Calculated properties

delafossite CuRhO2 (#166), rhodium-on-copper antisite (Rh_Cu) by r2SCAN with HSE06 band edges (remark: further charges may be stable) -> zero phonon line (electron capture at charge +1) 1.50 eV, relaxation energy (electron capture at charge +1) 0.05 eV, emission peak if radiative (electron capture at charge +1) 1.45 eV, emission width at 300 K (electron capture at charge +1) 0.12 eV
ordered W0.75Mo0.25Se2 (#187), missing selenium atom (v_Se), site 2h at 1/3 2/3 0.44 by r2SCAN+rVV10 with HSE06 band edges -> zero phonon line (hole capture at charge -1) 0.89 eV, relaxation energy (hole capture at charge -1) 0.07 eV, emission peak if radiative (hole capture at charge -1) 0.82 eV, emission width at 300 K (hole capture at charge -1) 0.14 eV
4H-Ge, phosphorus substitutional (P_Ge), site 4f at 1/3 2/3 0.16 by HSE06 hybrid DFT -> transition level above valence band (+1/0) 0.57 eV, transition level below conduction band (+1/0) 0.00 eV; vs measured: Ge (Fd-3m): defect level below the conduction band 0.012 eV (for P, shallow donor), defect level below the conduction band 0.01 eV (for P, donor, rounded value)
scheelite-type LuVO4 (#88), vanadium self-interstitial by r2SCAN with HSE06 band edges -> unpaired electrons (charge +5) 0.00, unpaired electrons (charge +4) 1, unpaired electrons (charge +3) 2, unpaired electrons (charge +1) 2, unpaired electrons (charge 0) 3, unpaired electrons (charge -1) 2
zinc-blende Si0.5Ge0.5, complex formed by an interstitial fluorine atom and silicon-site phosphorus (F_i–P_Si), an ordered alloy by r2SCAN meta-GGA (remark: P_Si–F_i(+2) can rearrange into a lower defect) -> metastable transition level above valence band (+2/+1) 0.11 eV
Zr3AlN(130) surface (#63), Al-terminated, with 3 Zr beneath by r2SCAN meta-GGA -> surface energy 1.81 J/m²
ordered Ba0.5Sr0.5O (#166), barium-site potassium (K_Ba) by r2SCAN with HSE06 band edges (remark: further charges may be stable) -> transition level above valence band (0/-1) 0.66 eV, transition level below conduction band (0/-1) 3.34 eV
L12 PdCu3(110) surface, terminated by a half-occupied layer of Cu, with PdCu beneath by r2SCAN meta-GGA -> work function 4.68 eV
BiCrO4F (C2/m), (110) surface, ending in half a plane of O over half a plane of O and Cr by r2SCAN meta-GGA -> surface energy 0.45 J/m²
HgCd2O3 (R-3m), Cd vacancy, in equilibrium with the phases into which the crystal would decompose by r2SCAN with HSE06 band edges (remark: further charges may be stable) -> formation energy with Fermi level at valence band top (charge +2) 3.12 eV, formation energy with Fermi level at valence band top (charge +1) 3.71 eV, formation energy with Fermi level at valence band top (charge 0) 4.60 eV, formation energy with Fermi level at valence band top (charge -1) 4.82 eV, formation energy with Fermi level at valence band top (charge -2) 5.55 eV
Y4GeO8 (#62), germanium-on-yttrium antisite (Ge_Y), site 8d at 0.1 0.01 0.53 by r2SCAN with HSE06 band edges -> zero phonon line (hole capture at charge -1) 2.83 eV, relaxation energy (hole capture at charge -1) 1.39 eV, mean phonon energy (hole capture at charge -1) 52 meV, lower bound on the Huang Rhys factor (hole capture at charge -1) 26.9, classical barrier to nonradiative capture (hole capture at charge -1) 0.37 eV, emission peak if radiative (hole capture at charge -1) 1.44 eV
fergusonite LuNbO4(010) surface (#15), terminated by 2 O, with Lu beneath, from the bulk band edges by HSE06 hybrid DFT -> electron affinity 3.37 eV